Computed values

| Formula | Symmetry | Theory | Remark | Result |
|---|---|---|---|---|
| CrNbN | P4/nmm | DFT (r2SCAN) | - | elastic modulus c11 462 GPa; elastic modulus c12 169 GPa; elastic modulus c13 81.7 GPa; elastic modulus c33 458 GPa; elastic modulus c44 126 GPa; elastic modulus c66 246 GPa |
| Zr2Mn3Si4 | P21/c | DFT (r2SCAN) | - | elastic modulus c46 -5.9 GPa |
| TbHP4O12 | P21/c | DFT (r2SCAN) | - | elastic modulus c44 21.8 GPa; elastic modulus c55 31.1 GPa; elastic modulus c66 39.1 GPa; elastic modulus c15 12.4 GPa; elastic modulus c25 2.5 GPa; elastic modulus c35 9.3 GPa |
| Y2O2(CO3) | Ama2 | DFT (r2SCAN) | - | elastic modulus c11 285 GPa; elastic modulus c12 93.6 GPa; elastic modulus c13 103 GPa; elastic modulus c22 183 GPa; elastic modulus c23 109 GPa; elastic modulus c33 184 GPa |
| Y2Rh3Sn5 | Cmc21 | DFT (r2SCAN) | - | elastic modulus c44 38.3 GPa; elastic modulus c55 54.4 GPa; elastic modulus c66 47.4 GPa |
| La2ZnAl | Pmm2 | DFT (r2SCAN) | - | elastic modulus c44 10.0 GPa; elastic modulus c55 33.9 GPa; elastic modulus c66 46.7 GPa |
| Ti5In4 | I4/mmm | DFT (r2SCAN) | - | elastic modulus c11 118 GPa; elastic modulus c12 88.8 GPa; elastic modulus c13 84.8 GPa; elastic modulus c33 123 GPa; elastic modulus c44 65.0 GPa; elastic modulus c66 89.7 GPa |
| Y2CuAgGa2 | P3m1 | DFT (r2SCAN) | - | elastic modulus c11 175 GPa; elastic modulus c12 61.8 GPa; elastic modulus c13 51.5 GPa; elastic modulus c33 106 GPa; elastic modulus c44 45.7 GPa; elastic modulus c14 3.8 GPa |
| Nb2AlSb3 | P-4m2 | DFT (r2SCAN) | - | elastic modulus c11 215 GPa; elastic modulus c12 81.2 GPa; elastic modulus c13 59.6 GPa; elastic modulus c33 269 GPa; elastic modulus c44 76.9 GPa; elastic modulus c66 113 GPa |
| C13H16N2S | P-1 | r²SCAN+rVV10 | - | elastic modulus c11 17.5 GPa; elastic modulus c12 7.5 GPa; elastic modulus c13 8.1 GPa; elastic modulus c22 21.3 GPa; elastic modulus c23 7.0 GPa; elastic modulus c33 14.4 GPa |
| Al2CS | I-42d | DFT (r2SCAN) | - | elastic modulus c11 186 GPa; elastic modulus c12 85.0 GPa; elastic modulus c13 91.0 GPa; elastic modulus c33 182 GPa; elastic modulus c44 104 GPa; elastic modulus c66 93.6 GPa |
| C10H7Cu3I2N2S | C2/m | r²SCAN+rVV10 | - | elastic modulus c46 -2.0 GPa |
| Hf6C | P-31m | DFT (r2SCAN) | - | elastic modulus c11 224 GPa; elastic modulus c12 68.4 GPa; elastic modulus c13 75.3 GPa; elastic modulus c33 232 GPa; elastic modulus c44 74.2 GPa; elastic modulus c15 4.7 GPa |
| CaYAg2 | P4/mmm | DFT (r2SCAN) | - | elastic modulus c11 90.3 GPa; elastic modulus c12 35.7 GPa; elastic modulus c13 44.7 GPa; elastic modulus c33 79.8 GPa; elastic modulus c44 27.0 GPa; elastic modulus c66 17.2 GPa |
| FeIr2 | Cm | DFT (r2SCAN) | - | elastic modulus c11 488 GPa; elastic modulus c12 166 GPa; elastic modulus c13 198 GPa; elastic modulus c22 539 GPa; elastic modulus c23 186 GPa; elastic modulus c33 480 GPa |
| ZrIr2Pt | P4/mmm | DFT (r2SCAN) | - | elastic modulus c11 451 GPa; elastic modulus c12 177 GPa; elastic modulus c13 200 GPa; elastic modulus c33 431 GPa; elastic modulus c44 198 GPa; elastic modulus c66 192 GPa |
| CaAu2GaAl | P4/nmm | DFT (r2SCAN) | - | elastic modulus c11 123 GPa; elastic modulus c12 54.1 GPa; elastic modulus c13 78.3 GPa; elastic modulus c33 137 GPa; elastic modulus c44 30.2 GPa; elastic modulus c66 23.0 GPa |
| LaSnO | P4/nmm | DFT (r2SCAN) | - | elastic modulus c11 114 GPa; elastic modulus c12 44.5 GPa; elastic modulus c13 43.1 GPa; elastic modulus c33 113 GPa; elastic modulus c44 17.2 GPa; elastic modulus c66 51.6 GPa |
| ordered Sc0.25Ga0.75N | Cm | DFT (r2SCAN) | - | elastic modulus c44 70.3 GPa; elastic modulus c55 77.0 GPa; elastic modulus c66 75.6 GPa; elastic modulus c15 2.4 GPa; elastic modulus c25 -6.9 GPa; elastic modulus c35 -5.6 GPa |
| BaRuSbO6 | P312 | DFT (r2SCAN) | - | elastic modulus c11 203 GPa; elastic modulus c12 104 GPa; elastic modulus c13 56.1 GPa; elastic modulus c33 110 GPa; elastic modulus c44 35.2 GPa; elastic modulus c15 -15.5 GPa |
| Ba4NpS6 | R-3c | r²SCAN+rVV10 | - | elastic modulus c11 71.1 GPa; elastic modulus c12 31.8 GPa; elastic modulus c13 29.9 GPa; elastic modulus c33 97.5 GPa; elastic modulus c44 29.7 GPa; elastic modulus c14 0.9 GPa |
| La6Ge2AsTe3 | C2/m | r²SCAN+rVV10 | - | elastic modulus c44 62.9 GPa; elastic modulus c55 30.7 GPa; elastic modulus c66 25.3 GPa; elastic modulus c15 17.6 GPa; elastic modulus c25 -9.2 GPa; elastic modulus c35 -7.3 GPa |
| Ti8Cu3Zn | P4/mmm | DFT (r2SCAN) | - | elastic modulus c11 211 GPa; elastic modulus c12 67.3 GPa; elastic modulus c13 115 GPa; elastic modulus c33 165 GPa; elastic modulus c44 101 GPa; elastic modulus c66 48.1 GPa |
| Ag(AsF6)2 | P-1 | r²SCAN+rVV10 | - | elastic modulus c44 11.0 GPa; elastic modulus c55 13.8 GPa; elastic modulus c66 7.7 GPa; elastic modulus c14 -1.9 GPa; elastic modulus c15 0.1 GPa; elastic modulus c16 1.0 GPa |
| AuIn5Te8 | P-42m | r²SCAN+rVV10 | - | elastic modulus c11 42.9 GPa; elastic modulus c12 26.7 GPa; elastic modulus c13 23.3 GPa; elastic modulus c33 42.6 GPa; elastic modulus c44 19.8 GPa; elastic modulus c66 24.3 GPa |
| CoTaTe4 | Pmn21 | r²SCAN+rVV10 | - | elastic modulus c11 121 GPa; elastic modulus c12 25.7 GPa; elastic modulus c13 17.2 GPa; elastic modulus c22 96.4 GPa; elastic modulus c23 19.7 GPa; elastic modulus c33 37.2 GPa |
| BaInGe | P63/mmc | DFT (r2SCAN) | - | elastic modulus c11 83.6 GPa; elastic modulus c12 24.8 GPa; elastic modulus c13 25.5 GPa; elastic modulus c33 49.3 GPa; elastic modulus c44 33.3 GPa |
| ZrAl8C7 | R-3m | DFT (r2SCAN) | - | elastic modulus c11 368 GPa; elastic modulus c12 115 GPa; elastic modulus c13 62.7 GPa; elastic modulus c33 393 GPa; elastic modulus c44 122 GPa; elastic modulus c14 -13.4 GPa |
| C9H11FN2O3 | P-1 | r²SCAN+rVV10 | - | elastic modulus c44 6.3 GPa; elastic modulus c55 8.8 GPa; elastic modulus c66 6.9 GPa; elastic modulus c14 -3.0 GPa; elastic modulus c15 6.0 GPa; elastic modulus c16 -6.2 GPa |
| Cu2MoO4(SeO3) | P21/c | r²SCAN+rVV10 | - | elastic modulus c44 44.3 GPa; elastic modulus c55 27.8 GPa; elastic modulus c66 16.0 GPa; elastic modulus c15 -7.4 GPa; elastic modulus c25 -6.1 GPa; elastic modulus c35 -33.4 GPa |
| CrOF3 | P41 | r²SCAN+U | elastically unstable | elastic modulus c16 4.0 GPa |
| BaRu2Si2 | Fddd | DFT (r2SCAN) | - | elastic modulus c11 130 GPa; elastic modulus c12 76.4 GPa; elastic modulus c13 107 GPa; elastic modulus c22 215 GPa; elastic modulus c23 78.8 GPa; elastic modulus c33 198 GPa |